DFT results

## aluminum antimonate (No. 109), temperature: 300, mass of: Sb, mass: 92.9
Boltzmann equation in PET-MAD, on a structure that the potential relaxed and DFT didn't, with Sb's mass set to 92.9 results
mean lattice thermal conductivity at 300 K by the Boltzmann equation in a learned potential, with one element's mass changed: 28.42 W/(m K)
lattice thermal conductivity in its best direction at 300 K by the Boltzmann equation in a learned potential, with one element's mass changed: 33.90 W/(m K)
lattice thermal conductivity in its worst direction at 300 K by the Boltzmann equation in a learned potential, with one element's mass changed: 25.68 W/(m K)
ratio of the best direction's lattice thermal conductivity to the worst's at 300 K by the Boltzmann equation in a learned potential, with one element's mass changed: 1.32
mean lattice thermal conductivity with one isotope of each element at 300 K by the Boltzmann equation in a learned potential, with one element's mass changed: 28.59 W/(m K)
mean width of the phonons, as a share of their frequency, at 300 K by the Boltzmann equation in a learned potential, with one element's mass changed: 0.75 %